Calculated properties

We ran HSE06 at r2SCAN's lattice on C on O's site next to Ga on Al's site in alpha-Al2O3 (R-3c) (charge 0, C1 symmetry) and found that its bond length C-Ga (at the defect) is 1.896 Å.